Simulation summary

At the r2SCAN+rVV10 level, a near-interfacial S-vacancy defect in a stack of hexagonal BN on single-layer MoS2 (1.5 Å from interface 2 on the monolayer MoS2 side, 3-fold Mo-coordinated site) (remark: one site in one model; includes a wider rearrangement of the stack; not converged with the cell's size; a broken-symmetry spin state; the same calculation in HSE06 missed its lab check) shows an effective correlation energy U_eff at charge state -1 of 0.69 eV. At the PBEsol + a wind-force scattering model level, the impurity-diffusion jump of one titanium atom into a neighboring ruthenium vacancy in Ru in #194 (d = 2.64 Å, Δ(x, y, z) = (0.33, 0.67, 0.5) in fractional coordinates) (remark: the same calculation in r2SCAN missed its lab check; its sign is often wrong in transition metals) shows a wind effective valence times resistivity, K, with the current parallel to the atomic jump (negative sign for a wind force along the electron flow) of 78 micro-ohm cm. At the DD-r2SCAN level, S on O's site in monoclinic ZrO2 in P21/c (on the O site with 3 Zr neighbours at a mean 2.09 Å, net spin 1 μB at charge +1 and 0 μB at charge 0) (remark: it has rearranged away from the named sites; one charge is never the lowest (negative U); the host also self-traps holes; such barriers missed their lab check, and real ones can be far lower) shows a classical hole capture barrier at charge 0 from the configuration coordinate diagram of 0.38 eV and a Marcus barrier for hole capture in charge state 0 of 0.09 eV. According to HSE06//r2SCAN+rVV10, H-covered AlN(10-10) at a coverage of 19.4 H atoms/nm², starting from the clean surface (0.93 nm² surface cell) (remark: a rebuilt layer, which a real surface needn't reach) has a surface-modification-induced change in vacuum level relative to the electrostatic potential at the slab center of 1.31 eV. At the DFT (r2SCAN) level, an O atom (bonded to 2 In and 2 Zn; 3.93 Å from the defect) at interstitial H (charge +1; as a hydroxyl; nearest metals Zn at 2.5 Å, In at 2.5 Å, In at 2.7 Å, In at 2.7 Å and In at 2.8 Å) in a-InZnO (In:Zn = 1:2) (remark: such values missed their lab check; a learned potential made the glass) shows a ¹⁷O quadrupolar coupling constant C_Q of -1.97 MHz and an electric-field-gradient (EFG) asymmetry η of 0.75. According to RPBE, Cl at the coherent interface of Rh(111) with Ru(0001) (one solute atom per 0.75 nm², matched at 1:1 surface cells, rotated by 0°, Ru strained by -0.6% and -0.6%) (remark: not checked against measurements; an idealized interface, with no sites tried inside the Ru) has a segregation energy at the most stable site, relative to a substitutional site in bulk Rh (negative = favorable segregation) of -0.14 eV. At the HSE06-D3//r2SCAN+rVV10 level, HfCp(NMe2)3 adsorbed on α-quartz SiO2(0001) with 9.7 geminal silanols per nm² (0.70 intact molecules per nm²) (remark: the same calculation in r2SCAN+rVV10 missed its lab check; at best metastable, as a reacted form is lower in r2SCAN+rVV10) shows an adsorption energy (negative if bound) of -0.78 eV. According to r2SCAN+rVV10, the etch step *NbCl + *Cl → NbCl2(g) (the Nb is an adatom, and takes Cl from the terrace) on Nb(110) at a terrace loading of 3.3 Cl/nm² (1.23 nm² surface cell) (remark: the open-shell product is less sure) has a ΔZPE of reaction with the products at infinite separation of -0.05 eV. At the r2SCAN-D4//ωB97X-D3(BJ) level, gaseous VO2F (name: fluorodioxovanadium) (remark: not checked against measurements; the double hybrid and the other functionals disagree) shows a vertical IP of 11.59 eV, an adiabatic IE of 11.11 eV and a vertical electron detachment energy of the anion of 2.88 eV. According to PBE0-D3(BJ)//ωB97X-D3(BJ), the gas-phase dissociative ionization e⁻ + AgMe → Ag + CH3⁺ + 2 e⁻ (remark: not checked against measurements) has a thermodynamic energy threshold E_thr at 0 K of 11.72 eV. At the PBEsol on HSE06 geometries level, the Mn_i defect in c-Si (charge 0, spin 3/2, about C3v symmetry, nucleus: Mn with 10 Si at 2.42 to 2.79 Å, part of the defect and with the most spin) (remark: not checked against measurements) shows a ⁵⁵Mn quadrupole coupling constant C_Q of 21.3 MHz. At the PBE0-D3(BJ)//ωB97X-D3(BJ) level, gaseous TiH2Cl⁻ (triplet, anion of: chlorodihydridotitanium) (remark: the singlet is spin-contaminated, so the true gap is probably about twice this) shows an E_el(S = 0) − E_el(S = 1) of 0.32 eV.